otherwise H-terminated 4H-SiC(000-1), reaction SiH4(g) → SiH3* + H* (dissociative adsorption) at two neighbouring top atoms (bare C and bare C), surface supercell of 0.98 nm²
functional: r²SCAN+rVV10
remark: its electronic state is in doubt
R(Si-C) in the transition-state geometry, new bond: 2.49 angstrom
R(H-C) in the transition-state geometry, new bond: 1.98 angstrom
d(Si–H) at the TS (bond cleaved): 1.56 angstrom
lower limit of the transition-state imaginary frequency: 442 cm^-1